DFT results

Cl-doped W Σ13(510) boundary (dopant on the loose substitutional site) by PET-MAD (a learned potential) => segregation energy per defect -3.00 eV, excess volume 1.16 Å
P dopant occupying Si site 3 in plane 1 of an amorphous Ni$_{0.50}$Si$_{0.50}$ contact to Si (2 Ni and 2 Si nearest neighbors, sample 2) by r2SCAN => volume added by the dopant 0.403 Å³, energy left once the dopant is taken out 0.0013 eV, volume change left once the dopant is taken out, in size 0.033 Å³
O$_{2}$ on the oxygen-precovered (0001) surface of scandium (1/2 monolayer O) by r²SCAN (our DFT code, vacuum ang: 20) => O2 dissociation barrier 0.00 eV, O2 dissociative adsorption energy -13.6 eV, work function before O2 arrives 3.25 eV
C-doped Cu Σ5(310) grain boundary (interstitial site 1, 2× cell) by PET-MAD (a learned potential) => segregation energy per defect -0.736 eV, boundary energy 0.658 J/m², excess volume 0.377 Å
(10$\bar{1}$4) ruthenium grain boundary decorated with an interstitial C atom in void 1 and a substitutional S atom on the dilated lattice site by PET-MAD (a learned potential) => segregation energy per defect -0.8 eV, boundary energy 0.621 J/m², excess volume 0.811 Å
Li hop via O-Si⁴⁺-O (Si(001)/SiO$_{2}$ interface, model B, around site 28, ∠Si-O-Si 153°/134°, strain ε = -1.5%) by HSE06 (CP2K, on relaxed structures) => formation energy relative to the atom in crystalline Si -0.814 eV, energy change in the hop -0.119 eV
the reaction of two HF with H3Si-OH by B3LYP-D4 (Psi4) => barrier 0.023 eV, reaction energy -0.427 eV
Σ3(112) grain boundary in Mo with O at both interstitial site 3 and the tight substitutional site by PET-MAD (a learned potential) => segregation energy per defect -2.06 eV, boundary energy -4.84 J/m², excess volume 1.07 Å
Sn dopant occupying Si site 10 in the amorphous Ti$_{0.50}$Si$_{0.50}$ contact film on Si (wide sample 10, neighboring atoms: 4 Ti and 3 Si) by r2SCAN => volume added by the dopant 8.45 Å³, energy left once the dopant is taken out 0.00048 eV, volume change left once the dopant is taken out, in size 0.40 Å³
O$_{2}$ on the oxygen-precovered (111) surface of palladium (1/4 monolayer O) by PET-MAD (a learned potential) => O2 dissociation barrier 0.00 eV, O2 dissociative adsorption energy -3.01 eV
substitutional Sb on Si site 5 (1 Ti and 4 Si neighbours) in plane 1 of the a-Ti$_{0.50}$Si$_{0.50}$/Si contact (wide sample 6) by a tunnelling model on r²SCAN (VASP, relaxed) => log10 of the contact resistivity in Ω cm² -9.22
H$_{3}$Si–SiH$_{3}$ bond insertion by GeH$_{2}$ by OrbMol (a learned potential, on PBE0 structures) => insertion barrier 6.96 kJ/mol, reaction energy -183.18 kJ/mol, singlet-triplet gap of the attacker 78.11 kJ/mol
Σ3(111) grain boundary in molybdenum with sulfur segregated to interstitial site 1, in a 2-fold cell by PET-MAD (a learned potential) => segregation energy per defect -1.83 eV, excess volume 0.503 Å
Sb substituting for Si in plane 4 (site 1, 4 Si neighbors) at the a-Mo$_{0.33}$Si$_{0.67}$/Si interface, sample 2 by r²SCAN (VASP, relaxed) => segregation energy from the bulk -0.457 eV, shift of the electron barrier -0.751 eV, volume added by the dopant 8.89 Å³
Σ7 (123) boundary in tungsten with oxygen occupying interstitial position 2 by LDA (VASP, on a learned potential's structure) => segregation energy per defect -3.01 eV
Se at film void site 1 (neighbors Ti ×4, Si ×5) in a-Ti$_{0.50}$Si$_{0.50}$/Si contact stack sample #14 by r²SCAN (VASP, relaxed) => segregation energy from the bulk -0.354 eV, shift of the electron barrier 0.126 eV, volume added by the dopant 20.7 Å³